DFT results

1. H loss from adsorbed HCOOH to give COOH* and H* on Ir(111) after preadsorption of 1.9 C5H5 per nm², lateral cell area: 1.61 nm²: optB88-vdW//rev-vdW-DF2 (remark: not checked against measurements; the layer has a lower arrangement that the search missed) ΔE$_{r}$ (each adsorbed species calculated separately) -0.82 eV
2. amorphous-phase CaMgSi$_{2}$O$_{6}$, reaction Ca-O + H2 → Ca-H + H-O of one molecule with one Ca-O bond, one representative bond (d = 2.47 Å), attacked Ca with 5 O neighbours, leaving O with 1 Si, 2 Mg and 1 Ca neighbours at 92°, 97°, 117° to the bond: r2SCAN+rVV10 (remark: this method missed its lab check on reaction energies; a learned potential made the glass; other bonds change too; the search is unsure in glasses with a metal; includes a lasting rearrangement of the glass) product-state energy with the free molecule plus empty glass as the zero of energy (negative = more stable) 2.28 eV
3. reaction Co(EtCp)2* + O* → Co(EtCp)* + cyclo[C(CH2CH3)(O)CHCHCHCH]* on Co(0001): optB88-vdW//rev-vdW-DF2 (remark: this method puts whole depositions too far uphill) ΔE$_{r}$ (each adsorbed species calculated separately) -0.21 eV
4. reaction Ta(HN(CH3)2)(N(CH3)2)4(NH2)* → Ta(N(CH3)2)4(NH2)* + HN(CH3)2* on N-terminated ε-TaN(10-11): rev-vdW-DF2 (remark: this method puts whole depositions too far uphill) ΔE$_{r}$ (each adsorbed species calculated separately) -2.76 eV
5. Si(110), with one F on each top Si atom, etch step (*Si)SiF3 + H2O(g) → *SiH + SiF3(OH)(g) (H2O breaking the last Si-Si back bond; once the site has reacted with 2 F2), 1.25 nm² cell: HSE06-D3(BJ)//r2SCAN+rVV10 with a ωB97M-V cluster correction (remark: not checked against measurements; may include the relief of strain in an etched pit) reaction energy from separated reactants to separated products -2.25 eV, adsorbed product complex energy with respect to the isolated reactants -2.63 eV, desorption energy of the gas-phase product 0.39 eV
6. uncovered Ta(110) surface, reaction SiH3(NiPr2) → SiH3* + NiPr2* (dissociative adsorption), lateral cell area of 1.23 nm²: rev-vdW-DF2//r2SCAN+rVV10 (remark: not checked against measurements; other bonds change too) reaction energy from separated reactants to product -3.67 eV
7. the reaction CH2OH* → CH2* + OH* on Al-terminated Ni2Al3(10-11): rev-vdW-DF2 (remark: not checked against measurements) ΔE$_{r}$ (each adsorbed species calculated separately) -1.77 eV
8. hydroxylated monoclinic HfO$_{2}$ (001) with a bridging OH density of 7.6 nm⁻², reaction O-H* + O-SiH3* → (O)2SiH2* + H2 (later ligand exchange; following O-H* + SiH3(NiPr2) → O-SiH3* + HNiPr2; the grafted Si is bonded to one O of the surface), lateral cell size 1.06 nm²: HSE06-D3(BJ)//r2SCAN+rVV10 (remark: not checked against measurements; may be largely strain) ΔE$_{rxn}$ (to separated products) 0.03 eV, energy change to the adsorbed products, before desorption 0.02 eV, gaseous product desorption energy 0.01 eV
9. SiFCH3(ads) → SiCH3(ads) + F(ads) on the Pt(111) surface: RPBE//rev-vdW-DF2 (remark: not checked against measurements) ΔE$_{r}$ (each adsorbed species calculated separately) 1.55 eV
10. the reaction SiH3CH3* → SiH2CH3* + H* on Si-terminated NiSi2(111) precovered with 5.2 CH2CHCH2 per nm², 1.15 nm² cell: optB88-vdW//rev-vdW-DF2 (remark: not checked against measurements; the surface itself rearranges; the layer has a lower arrangement that the search missed; the search may have missed a lower arrangement of the layer) ΔE$_{r}$ (each adsorbed species calculated separately) -0.30 eV
11. the reaction MoP* → Mo* + P* on Mo/N-terminated β-Mo2N(001): rev-vdW-DF2 (remark: this method puts whole depositions too far uphill) ΔE$_{r}$ (each adsorbed species calculated separately) 0.06 eV
12. amorphous-phase GeSe$_{2}$, reaction Ge-Se + H2S → Ge-SH + H-Se of one molecule with one Ge-Se bond, for one 2.44 Å Ge–Se bond chosen for its low-energy transition state, attacked Ge coordinated by 2 Se, leaving Se by 2 Ge, Ge–Se–Ge angle 94°: PBE0-D3(BJ) on r2SCAN+rVV10 geometries (remark: the same calculation in r2SCAN+rVV10 missed its lab check on reaction energies; a learned potential made the glass; the attacked bond doesn't fully break) product-state energy with the free molecule plus empty glass as the zero of energy (negative = more stable) 0.13 eV
13. Ru(0001) with a terrace I coverage of 1.0 nm⁻², etch step *Ru + *I → RuI(g) (the Ru is an adatom, and takes I from the terrace), A = 1.01 nm² per surface cell: rev-vdW-DF2//r2SCAN+rVV10 (remark: not checked against measurements; its electronic state is in doubt; the open-shell product is less sure) net reaction energy after product desorption 6.28 eV, E$_{des}$ of the gaseous product 5.86 eV
14. fluorine-assisted abstraction SiH$_{4}$* + F* → SiH$_{3}$* + HF* on Mo(321) precovered with 10.8 F per nm², lateral cell area: 1.11 nm²: optB88-vdW//rev-vdW-DF2 (remark: not checked against measurements; the layer rearranges into a higher form than its reference, and a lower one may exist; an adsorbed state may be short-lived; it may split as it lands) ΔE$_{r}$ (each adsorbed species calculated separately) 0.39 eV
15. SiH$_{2}$I$_{2}$* ⟶ SiH$_{2}$I* + I* on a 5.9 nm⁻² I-precovered, Si-terminated Mo$_{3}$Si(110) surface, lateral cell area: 1.35 nm²: rev-vdW-DF2 (remark: not checked against measurements) ΔE$_{r}$ (each adsorbed species calculated separately) 1.17 eV
16. the reaction SiF2I2* → SiFI2* + F* on Ni/Si-terminated NiSi(010) (axes b < a < c): rev-vdW-DF2 (remark: not checked against measurements) ΔE$_{r}$ (each adsorbed species calculated separately) -1.23 eV
17. otherwise Cl-terminated Si(001)-(2×1), reaction I* + H* → HI(g) (recombinative desorption) at the two atoms of one dimer (Ge-I and Ge-H), lateral cell size 2.36 nm²: RPBE//r2SCAN+rVV10 (remark: not checked against measurements) ΔE$_{rxn}$ (to separated products) 1.51 eV, energy change to the adsorbed products, before desorption 1.36 eV, gaseous product desorption energy 0.15 eV
18. (101) surface of α-cristobalite SiO$_{2}$ with 4.9 Q³ silanols per nm², reaction O-InMe2* + H → O-InMe* + CH4 (ligand's removal by a hydrogen atom; following O-H* + InMe3 → O-InMe2* + CH4; the grafted In is bonded to one O and one OH of the surface), lateral cell size 1.63 nm²: HSE06-D3(BJ)//r2SCAN+rVV10 with a ωB97M-V cluster correction (remark: not checked against measurements) reaction energy from separated reactants to separated products -1.76 eV, reaction energy ΔE from non-interacting reactants to adsorbed products, desorption not included -1.93 eV, gaseous product desorption energy 0.16 eV
19. amorphous Si2N2O with 1.7 NH2, 3.4 OH and 3.4 NH per nm², etch step (*N)(*O)2Si(OH) + H2O(g) + H2O(g) → (*O)2Si(OH)2 + *NH + H2O(g) (H2O breaking the Si-N back bond, with a second H2O as the proton's relay), at the Si that starts bonded to O at 1.62, O at 1.63, O at 1.63 and N at 1.71 Å, whose 1.71 Å bond breaks, 1.18 nm² cell: rev-vdW-DF2//r2SCAN+rVV10 (remark: not checked against measurements; its edge-sharing tetrahedra may be unusually reactive; one patch of a glass that a learned potential made; one site of one small amorphous model; the surface is metastable, as it has a lower form) reaction energy from separated reactants to separated products -0.25 eV, adsorbed product complex energy with respect to the isolated reactants -0.86 eV, desorption energy of the gas-phase product 0.62 eV
20. organosilicate glass (SiCOH) with one methyl group to each Si (modelled as Si22C22O33H66), reaction Si-CH3 + HBr → Si-Br + CH4 of one molecule with one Si-CH3 bond, at one 1.84 Å bond picked as typical, with the attacked Si bonded to O at 1.62, O at 1.63, O at 1.63 and C at 1.84 Å, and the leaving C to 3 H and 1 Si at angles of 111°, 111° and 111° to the bond: rev-vdW-DF2 on r2SCAN+rVV10 geometries (remark: the same calculation in r2SCAN+rVV10 missed its lab check on reaction energies; the glass is a bond-switching model) ΔE$_{r}$ (free gas + empty glass → reacted glass + free gaseous byproduct, < 0 if favorable) -0.96 eV
21. otherwise H-terminated Ge(001)-(2×1), reaction F* + H* → HF(g) (recombinative desorption) at facing atoms of two dimer rows (Ge-F and Sn-H), lateral cell area of 2.56 nm²: HSE06-D3(BJ)//r2SCAN+rVV10 with a ωB97M-V cluster correction (remark: not checked against measurements; a state with two lone dangling bonds may have a lower, spin-polarized form) energy of reaction to the adsorbed products (desorption not included) 1.48 eV
22. fluorinated α-phase Al$_{2}$O$_{3}$(0001) with 15.3 F per square nanometre, ligand transfer F* + Ga(NMe2)3 → NMe2* + GaF(NMe2)2, which hands NMe2 to a top Al atom (originally bonded to 3 O and 3 F), A = 1.37 nm² per surface cell: r2SCAN+rVV10 (remark: not checked against measurements; a surface atom is also pulled from its site; the product has a lower form) reaction energy from the separated reactants to the separated products 2.82 eV
23. reaction H2* → 2 H* on Ru/Si-terminated CsCl-type RuSi(110) precovered with 8.2 Cl per nm², lateral cell area: 0.97 nm²: RPBE//rev-vdW-DF2 (remark: not checked against measurements; the layer rearranges into a higher form than its reference, and a lower one may exist; the surface itself rearranges; the layer rearranges into a lower form than its reference; the layer has a lower arrangement that the search missed; the search may have missed a lower arrangement of the layer) ΔE$_{r}$ (each adsorbed species calculated separately) 0.42 eV
24. GaN(0001) with OH on 75% and H$_{2}$O on 25% of the top-layer Ga atoms, reaction O-H* + SiH3(NiPr2) → O-SiH3* + HNiPr2 (first ligand exchange), lateral cell area of 1.05 nm²: HSE06-D3(BJ)//r2SCAN+rVV10 (remark: not checked against measurements; other bonds change too; the polar slab has an unscreened field) reaction energy from separated reactants to separated products -0.63 eV, product-complex energy relative to the separated reactants (products adsorbed, not yet desorbed) -1.08 eV, product desorption energy 0.44 eV